Computed values

Na3LaO3 (space group Pm-3m, cubic) by mBJ → calculated offset of the smallest direct gap above Eg from the modified Becke–Johnson (mBJ) potential 0.00 eV